Calculated properties

We ran DFT-r2SCAN on an O atom (bonded to 2 In and 1 Ga; 3.14 Å from the defect) at an O vacancy holding one H (charge +1; as H on metal; the missing O was bonded to 1 In, 1 Ga and 1 Zn; nearest metals Zn at 1.8 Å, Ga at 2.2 Å, In at 2.2 Å, Ga at 3.2 Å and Zn at 3.7 Å) in amorphous InGaZnO4 of low density (4.75 g/cm³) (remark: not checked against measurements; a learned potential made the glass; without the cell's charged background, about 0.2 eV higher per unit of positive charge; with the core hole its sign may differ) and found that its initial-state chemical shift of the O 1s binding energy from its mean in the defect-free film is 0.07 eV and its initial-state chemical shift of the O 1s XPS binding energy from the same atom's defect-free value is 0.18 eV.
When a surface Si atom (bonded to 3 O, and to O of the adsorbate; 1.7 Å below the adsorbate-free surface's top heavy atom) beside reacted SO2 (inserted into a surface Si-O bond) on amorphous SiO2 with 4.1 OH per nm² (coverage 0.69 per nm²) is calculated with r2SCAN+rVV10 (remark: one small patch, and a learned potential made the glass; the surface is metastable, as it has a lower form; other products may be lower), the smallest bond length d(Si–O) is 1.61 angstrom, the maximum Si–O bond length is 1.62 angstrom and the surface–adsorbate Si–O bond length is 1.68 angstrom.
We ran rev-vdW-DF2//r2SCAN+rVV10 on dicarbonyl(cyclopentadienyl)(ethyl)ruthenium adsorbed on a full inhibitor layer of acetic acid (bound by AcOH + NH2* → C2H3O2* + NH3; 4.3 per nm²) on amorphous Si₃N₄ with surface densities of 4.3 NH₂ and 4.3 NH per nm² (surface cell area 1.16 nm²) (remark: not checked against measurements; one patch of a glass that a learned potential made; the slab has a lower form) and found that its molecular ΔE_ads (negative for binding) is -0.73 eV.
We ran transition-state theory on HSE06-D3(BJ)//r2SCAN+rVV10 with a ωB97M-V cluster correction on the etch step (*Si)3Si(CH3) + HCl(g) → (*Si)2SiCl(CH3) + *SiH (HCl breaking the Si-Si back bond) on CH₃-terminated Si(111) (one CH₃ per top-layer Si) (cell area 1.15 nm²) (remark: r2SCAN+rVV10 missed its lab check on barriers) and found that its log10 reaction rate (s⁻¹ per free site, from gas, 1 Torr, 25 °C) is -33.8, its log10 reaction rate (s⁻¹ per free site, from gas, 1 Torr, 250 °C) is -18.3, its log10 reaction rate (s⁻¹ per free site, from gas, 1 Torr, 600 °C) is -9.9 and its log10(k/s⁻¹) for barrier crossing from the adsorbed state at 25 °C is -26.7.
When a defect pair of F at the C position and a C vacancy in 4H-CSi in #186 (4H polytype, charge +2, spin 1/2, on the quasi-cubic site of C and the quasi-cubic site of C, about C1 symmetry, nucleus: Si with 4 C at 1.88 to 1.89 Å, 6.26 Å from the atom with the most spin) is calculated with DD-PBE0 on HSE06 geometries (remark: the isotropic part lacks core polarization), the isotropic part of the ²⁹Si hyperfine tensor is -15.4 MHz and the silicon-29 dipolar hyperfine coupling constant (A∥ − A_iso)/2 is -2.31 MHz.
We ran transition-state theory on rev-vdW-DF2 on a single C adatom on clean α-Al₂O₃(0001) (remark: the same calculation in r2SCAN+rVV10 missed its lab check on barriers; the prefactor is assumed, and may be tenfold off) and found that its single-path hopping rate in the most favourable direction at 25 °C is 1.9e-07 s⁻¹, its single-path hopping rate in the most favourable direction at 100 °C is 0.0020 s⁻¹, its single-path hopping rate in the most favourable direction at 250 °C is 83 s⁻¹ and its single-path hopping rate in the most favourable direction at 400 °C is 32000 s⁻¹.
We ran RPBE//rev-vdW-DF2 on CH₃O* on Ru/Si-terminated RuSi(110) (CsCl-type) (supercell area of 0.97 nm²) (remark: not checked against measurements) and found that its integral formation energy per adsorbate at 1.0 nm⁻² coverage, vs. CH₄(g), H₂O(g) and H₂(g) is 1.17 eV, its integral formation energy per adsorbate at 2.1 nm⁻² coverage, vs. CH₄(g), H₂O(g) and H₂(g) is 1.34 eV, its integral formation energy per adsorbate at 4.1 nm⁻² coverage, vs. CH₄(g), H₂O(g) and H₂(g) is 1.37 eV, its integral formation energy per adsorbate at 5.1 nm⁻² coverage, vs. CH₄(g), H₂O(g) and H₂(g) is 1.43 eV, its integral formation energy per adsorbate at 6.2 nm⁻² coverage, vs. CH₄(g), H₂O(g) and H₂(g) is 1.44 eV and its integral formation energy per adsorbate at 8.2 nm⁻² coverage, vs. CH₄(g), H₂O(g) and H₂(g) is 1.57 eV.
When polar Pca2₁ HfO₂ with cation-site fractions of 6.25% Ba and 6.25% Mo (fully relaxed Hf₂₈Ba₂Mo₂O₆₄ supercell, one special quasi-random structure) is calculated with DFT (LDA) (remark: not checked against measurements), the computed band-gap energy (counting any defect levels) is 1.7 eV.
When the O–O interstitial–interstitial complex in Ru in #194 (supercell of 96 sites, d(O–O) = 3.10 Å, no host neighbors in common, CN(O–Ru) = 4 each) is calculated with DFT-r2SCAN (remark: not checked against measurements; the interaction reaches far, so further shells and periodic images may matter), the E_b (positive if bound) is 0.449 eV.
When Ga at a substitutional site in Mo is calculated with DFT-PBEsol (remark: this method missed its lab check), the relaxation volume ΔV_rel is -1.3 Å3, the slope of the defect formation energy versus biaxial strain in the (110) plane (tensile positive) is 25 meV/% and the strain derivative of the defect formation energy under uniaxial tension along [100] is 11 meV/%.
When an adlayer of Me-amd on Co/Si-terminated CoSi(100) (1.56 nm² cell, Me-amd: N,N'-dimethylacetamidinate) is calculated with optB88-vdW//rev-vdW-DF2 (remark: not checked against measurements), the integral formation energy per adsorbate at 0.6 nm⁻² coverage, vs. CH₄(g), NH₃(g) and H₂(g) is 2.26 eV, the integral formation energy per adsorbate at 1.3 nm⁻² coverage, vs. CH₄(g), NH₃(g) and H₂(g) is 2.26 eV, the integral formation energy per adsorbate at 1.9 nm⁻² coverage, vs. CH₄(g), NH₃(g) and H₂(g) is 2.28 eV, the integral formation energy per adsorbate at 2.6 nm⁻² coverage, vs. CH₄(g), NH₃(g) and H₂(g) is 2.27 eV, the integral formation energy per adsorbate at 3.2 nm⁻² coverage, vs. CH₄(g), NH₃(g) and H₂(g) is 2.55 eV and the integral formation energy per adsorbate at 3.8 nm⁻² coverage, vs. CH₄(g), NH₃(g) and H₂(g) is 2.69 eV.
When Fe at the Hf position in m-HfO₂ (charge -2, spin 2, about C1 symmetry, nucleus: Fe with 6 O at 2.09 to 2.32 Å, part of the defect and with the most spin) is calculated with r2SCAN on HSE06 geometries (remark: transition-metal guests' couplings missed their lab check; the orbital term is left out, and may be large), the isotropic ⁵⁷Fe hyperfine coupling constant A_iso is -18.7 MHz and the axial component T of the ⁵⁷Fe hyperfine tensor (A∥ = a_iso + 2T) is 5.34 MHz.